First-principles data

We ran DD-PBE0 + transition-state theory with r2SCAN prefactors on H at an interstitial site in amorphous In-Ga-Zn oxide (In:Ga:Zn = 2:1:1 at. ratio) (remark: a learned potential made the glass; the activation energy is too high, to judge by measurements) and found that its standard deviation across samples of the Arrhenius activation energy of defect diffusion, charge state +1, 100 to 400 °C is 0.19 eV.